KSnAs in P63mc by r²SCAN => formation energy from the elements -0.5 eV/atom
monoclinic Zn3Ga2Sn2SiN8 in Pc by HSE => calculated lowest direct bandgap 2.43 eV, calculated fundamental gap including spin–orbit effects 2.43 eV
Hf5Ta3N12 in R-3 by r²SCAN => formation energy from the elements -1.6 eV/atom
monoclinic Tl2LaHoO6 in Pc by r²SCAN => density 9.14 g/cc, energy relative to the most stable decomposition products 64 meV/atom
trigonal Pt8GeB3 in P-3m1 by r²SCAN => V/N 14 Å³/atom
rhombohedral Sr3Te2Br2 in R-3m, substitutional Rb impurity at the Sr site by the study of a defect (r2SCAN+rVV10, along one configuration coordinate) => width of the acceptor-related luminescence band at room temperature 0.30 eV, defect Huang-Rhys factor S 19.3
Li2VF6 in R-3 by r2SCAN+rVV10 => V/N 11 Å³/atom
Zn4S3Cl2 in I-4m2, (001) surface, against: ZnS by HSE06, as a correction to r2SCAN+rVV10 => HSE06 ionization potential 7.66 eV, E_vac − EC (HSE06) 3.77 eV
tetragonal ScHfSb in I4/mmm by r²SCAN => V/N 23 Å³/atom
monoclinic FeIrP6 in C2/m, He interstitial defect by r²SCAN (remark: in a cell of 16 atoms) => He–host binding energy for a single guest atom -0.16 eV, relaxation volume Ω_rel of an interstitial helium atom 0.8 Å^3
monoclinic MgUHf22O24N16 in Pm by r2SCANh => magnetic moment per atom 0.0 Bohr magnetons per atom
CuAlGe2P4 in Pc by r²SCAN => formation energy from the elements -0.3 eV/atom